Calculated properties

We ran r²SCAN with spin–orbit coupling on Zr6CoZn [#139] and found that its magnetocrystalline anisotropy constant is -0.041 MJ/m³ and its magnetic anisotropy energy (MAE) is -0.042 meV per magnetic atom.
When Sr2CoAsN [#123] is calculated with r²SCAN with spin–orbit coupling, the magnetocrystalline anisotropy constant is -0.13 MJ/m³ and the magnetic anisotropy energy (MAE) is -0.085 meV per magnetic atom.
We ran r²SCAN with spin–orbit coupling on Ba2CrZrO6 [#139] and found that its magnetocrystalline anisotropy constant is -0.25 MJ/m³ and its magnetic anisotropy energy (MAE) is -0.20 meV per magnetic atom.
We ran r²SCAN with spin–orbit coupling on Ni2H [#164] and found that its magnetocrystalline anisotropy constant is -0.45 MJ/m³ and its magnetic anisotropy energy (MAE) is -0.033 meV per magnetic atom.
When BaV6Se8 [R-3] is calculated with r²SCAN with spin–orbit coupling, the magnetocrystalline anisotropy constant is 0.47 MJ/m³ and the magnetic anisotropy energy (MAE) is 0.16 meV per magnetic atom.
When Zn3Fe2(SeO3)6 [#14] is calculated with r²SCAN with spin–orbit coupling, the magnetocrystalline anisotropy constant is 0.082 MJ/m³ and the magnetic anisotropy energy (MAE) is 0.10 meV per magnetic atom.
We ran r²SCAN with spin–orbit coupling on Mg2In3VS8 [#166] and found that its magnetocrystalline anisotropy constant is 0.0067 MJ/m³ and its magnetic anisotropy energy (MAE) is 0.013 meV per magnetic atom.
We ran r²SCAN with spin–orbit coupling on Zr6MnCu [I4/mmm] and found that its magnetocrystalline anisotropy constant is 0.17 MJ/m³ and its magnetic anisotropy energy (MAE) is 0.17 meV per magnetic atom.
We ran r²SCAN with spin–orbit coupling on YFeC2 [Amm2] and found that its magnetocrystalline anisotropy constant is 0.10 MJ/m³ and its magnetic anisotropy energy (MAE) is 0.032 meV per magnetic atom.
When Y3MgNi14 [R3m] is calculated with r²SCAN with spin–orbit coupling, the magnetocrystalline anisotropy constant is -0.047 MJ/m³ and the magnetic anisotropy energy (MAE) is -0.0051 meV per magnetic atom.
When CaFe2AsP [#107] is calculated with r²SCAN with spin–orbit coupling, the magnetocrystalline anisotropy constant is 0.098 MJ/m³ and the magnetic anisotropy energy (MAE) is 0.027 meV per magnetic atom.
When Ni9In2Sn [#123] is calculated with r²SCAN with spin–orbit coupling, the magnetocrystalline anisotropy constant is -0.075 MJ/m³ and the magnetic anisotropy energy (MAE) is -0.0088 meV per magnetic atom.
We ran r²SCAN with spin–orbit coupling on CaLa2Co2 [#65] and found that its magnetocrystalline anisotropy constant is 0.049 MJ/m³ and its magnetic anisotropy energy (MAE) is 0.022 meV per magnetic atom.
When MnSe5 [#10] is calculated with r²SCAN with spin–orbit coupling, the magnetocrystalline anisotropy constant is 0.11 MJ/m³ and the magnetic anisotropy energy (MAE) is 0.093 meV per magnetic atom.
We ran r²SCAN with spin–orbit coupling on Co2Rh3Pt2 [Cmmm] and found that its magnetocrystalline anisotropy constant is 0.17 MJ/m³ and its magnetic anisotropy energy (MAE) is 0.051 meV per magnetic atom.
When HfFeSb [#189] is calculated with r²SCAN with spin–orbit coupling, the magnetocrystalline anisotropy constant is 0.036 MJ/m³ and the magnetic anisotropy energy (MAE) is 0.012 meV per magnetic atom.